Simulation summary

Calculations on the magnesium vanadium oxide MgV5O10 [P1] with r²SCAN+U and HSE06 yield a high-frequency relative permittivity of 5.52, an ionic contribution to the dielectric constant of 12.0, a RI of 2.35, a birefringence of 0.412, a sub-gap reflectivity R of 0.162 and an electronic polarizability volume of 25.1 Å³ per formula unit.

With hybrid DFT (HSE06), we obtain for O2 Sb2 Se3 Sr2 [C2/m] a high-frequency relative permittivity of 9.43, a RI of 3.07, a birefringence of 1.494, a sub-gap reflectivity R of 0.259 and an electronic polarizability volume of 38.0 Å³ per formula unit.

With r²SCAN and r²SCAN+rVV10, we obtain for the barium arsenide Ba3As4 [Fdd2] a high-frequency relative permittivity of 9.21, an ionic contribution to the dielectric constant of 7.03, a RI of 3.04, a birefringence of 0.441, a sub-gap reflectivity R of 0.254 and an electronic polarizability volume of 40.0 Å³ per formula unit.

With hybrid DFT (HSE06), we obtain for Na2Lu2B2TeO10 [P21/c] a high-frequency relative permittivity of 3.09, a RI of 1.76, a birefringence of 0.022, a sub-gap reflectivity R of 0.076 and an electronic polarizability volume of 19.4 Å³ per formula unit.

Calculations on the lanthanum gallium aluminum oxide La2GaAlO6 [C2/m] with DFT (r2SCAN) yield a high-frequency relative permittivity of 4.48, an ionic contribution to the dielectric constant of 22.4, a RI of 2.12, a birefringence of 0.037, a sub-gap reflectivity R of 0.129 and an electronic polarizability volume of 14.6 Å³ per formula unit.

Calculations on MnC4N6 [Pnnm] with hybrid DFT (HSE06) yield a high-frequency relative permittivity of 2.70, a RI of 1.64, a birefringence of 0.455, a sub-gap reflectivity R of 0.059 and an electronic polarizability volume of 14.7 Å³ per formula unit.

With hybrid DFT (HSE06), we obtain for V3O7 [C2/c] a high-frequency relative permittivity of 4.76, a RI of 2.18, a birefringence of 0.156, a sub-gap reflectivity R of 0.138 and an electronic polarizability volume of 16.2 Å³ per formula unit.

With hybrid DFT (HSE06), we obtain for the strontium palladium scandium oxide Sr2PdScO6 [P21/c] a high-frequency relative permittivity of 14.2, a RI of 3.77, a birefringence of 0.721, a sub-gap reflectivity R of 0.338 and an electronic polarizability volume of 24.6 Å³ per formula unit.

With hybrid DFT (HSE06), we obtain for Al2 O8 Si2 Sr1 [P-3c1] a high-frequency relative permittivity of 2.42, a RI of 1.56, a birefringence of 0.006, a sub-gap reflectivity R of 0.047 and an electronic polarizability volume of 13.6 Å³ per formula unit. Experiment gives Al2 O8 Si2 Sr1 (phase not stated) a refractive index of 1.586 (at 589 nm, greatest principal value, synthetic fibres, feldspar structure uncertain).

Calculations on MnAlSi [I4mm] with DFT (r2SCAN) yield a high-frequency relative permittivity of 19.0, an ionic contribution to the dielectric constant of 22.0, a RI of 4.36, a birefringence of 0.066, a sub-gap reflectivity R of 0.393 and an electronic polarizability volume of 7.29 Å³ per formula unit.

With hybrid DFT (HSE06), we obtain for the rubidium iron sulfide RbFe2S3 [Cmcm] a high-frequency relative permittivity of 5.16, a RI of 2.27, a birefringence of 0.638, a sub-gap reflectivity R of 0.151 and an electronic polarizability volume of 20.2 Å³ per formula unit.

Calculations on the calcium manganese oxide Ca2Mn2O7 [P-1] with hybrid DFT (HSE06) yield a high-frequency relative permittivity of 4.04, a RI of 2.01, a birefringence of 0.210, a sub-gap reflectivity R of 0.113 and an electronic polarizability volume of 16.8 Å³ per formula unit.